First-principles data

crystal & space group & functional & result \\
\hline
orthorhombic Mg$_{3}$WN$_{4}$ & Pmn2$_{1}$, No. 31 & r2SCAN & Mg-projected ⟨ω$_{ph}$⟩ 320 cm^-1; W-projected ⟨ω$_{ph}$⟩ 203 cm^-1; N-projected ⟨ω$_{ph}$⟩ 560 cm^-1 \\
spinel HgCr$_{2}$S$_{4}$ & - & r2SCAN & Hg-projected ⟨ω$_{ph}$⟩ 68 cm^-1; Cr-projected ⟨ω$_{ph}$⟩ 234 cm^-1; S-projected ⟨ω$_{ph}$⟩ 271 cm^-1 \\
Sr2YOsO6 & P21/c & r2SCAN & Sr-projected ⟨ω$_{ph}$⟩ 125 cm^-1; Y-projected ⟨ω$_{ph}$⟩ 211 cm^-1; Os-projected ⟨ω$_{ph}$⟩ 199 cm^-1; O-projected ⟨ω$_{ph}$⟩ 402 cm^-1 \\
triclinic TeSe$_{3}$O & P1, No. 1 & r²SCAN+rVV10 & Te-projected ⟨ω$_{ph}$⟩ 138 cm^-1; Se-projected ⟨ω$_{ph}$⟩ 132 cm^-1; O-projected ⟨ω$_{ph}$⟩ 384 cm^-1 \\
tetragonal ThOS & P4/nmm, No. 129 & r2SCAN & Th-projected ⟨ω$_{ph}$⟩ 117 cm^-1; O-projected ⟨ω$_{ph}$⟩ 388 cm^-1; S-projected ⟨ω$_{ph}$⟩ 233 cm^-1 \\
tetragonal Mn$_{2}$ZrS$_{4}$ & P4$_{1}$22, No. 91 & r2SCAN & Mn-projected ⟨ω$_{ph}$⟩ 147 cm^-1; Zr-projected ⟨ω$_{ph}$⟩ 143 cm^-1; S-projected ⟨ω$_{ph}$⟩ 235 cm^-1 \\
orthorhombic Ba$_{2}$SrF$_{6}$ & Immm, No. 71 & r2SCAN & Ba-projected ⟨ω$_{ph}$⟩ 112 cm^-1; Sr-projected ⟨ω$_{ph}$⟩ 137 cm^-1; F-projected ⟨ω$_{ph}$⟩ 227 cm^-1 \\
rhombohedral Sr$_{3}$MoO$_{6}$ & R$\bar{3}$, No. 148 & r2SCAN & Sr-projected ⟨ω$_{ph}$⟩ 148 cm^-1; Mo-projected ⟨ω$_{ph}$⟩ 257 cm^-1; O-projected ⟨ω$_{ph}$⟩ 396 cm^-1 \\
hexagonal BaAg$_{5}$ & P6/mmm, No. 191 & r2SCAN & Ba-projected ⟨ω$_{ph}$⟩ 75 cm^-1; Ag-projected ⟨ω$_{ph}$⟩ 94 cm^-1 \\
Ba2NiO4 & I4/mmm & r²SCAN+U & Ba-projected ⟨ω$_{ph}$⟩ 113 cm^-1; Ni-projected ⟨ω$_{ph}$⟩ 243 cm^-1; O-projected ⟨ω$_{ph}$⟩ 310 cm^-1 \\
monoclinic CuAl$_{2}$O$_{4}$ & Cm, No. 8 & r2SCAN & average phonon wavenumber 429 cm^-1; Debye temperature θ$_{D}$ from the average phonon frequency 823 K; largest gap in the vibrational density of states (VDOS) 7 cm^-1; zero-point vibrational energy (ZPVE) 79.8 meV atom⁻¹; c$_{V}$(298 K) 0.670 kJ/(kg K) \\
cubic Y$_{3}$In$_{5}$O$_{12}$ & Ia$\bar{3}$d, No. 230 & r2SCAN & Y-projected ⟨ω$_{ph}$⟩ 157 cm^-1; In-projected ⟨ω$_{ph}$⟩ 175 cm^-1; O-projected ⟨ω$_{ph}$⟩ 409 cm^-1 \\